Simulation summary

Experimentally, HfN (Fm-3m) has a formation enthalpy of -373.6 kJ/mol, or -1.936 eV/atom (298.15 K).
Task: estimate the PBE result for B1 hafnium nitride.
Answer: formation energy -1.7 eV atom⁻¹

Q: What does r²SCAN+D3(BJ) give for Hf$_2$ZrTaSe$_8$ (space group P2/m)?
A: The formation energy is -1.4 eV atom⁻¹.

Q: What does LDA give for octalithium plumbate (space group R$\bar{3}$) (remark: doubtful: it includes the strain energy of another functional's geometry)?
A: The formation energy is -2.0 eV atom⁻¹.

Q: What does LAK give for ReRu (space group P-3m1) (remark: doubtful: it includes the strain energy of another functional's geometry)?
A: The formation energy is 0.0 eV atom⁻¹.

Experimentally, GeSb2Te4 (R-3m) has a formation enthalpy of -79.14 kJ/mol (layered tetradymite-like, 298 K, silver-saturated, extrapolated from 455-505 K, EMF of galvanic cells).
Task: estimate the r²SCAN+rVV10 result for GeSb2Te4 (space group R-3m).
Answer: formation energy 0.0 eV atom⁻¹

Task: estimate the SevenNet-0 (machine-learned potential) result for BAlAsSb (space group Pm).
Answer: formation energy 0.1 eV atom⁻¹

In the lab, SiO2 (alpha quartz, P3121) shows a formation enthalpy of -910.7 kJ/mol (single crystal, 298.15 K).
Task: estimate the PBE result for high quartz (silica).
Answer: formation energy -2.7 eV atom⁻¹

Q: What does PBE give for MnFePt6 (space group P4/mmm) (remark: doubtful: it includes the strain energy of another functional's geometry)?
A: The formation energy is -0.2 eV atom⁻¹.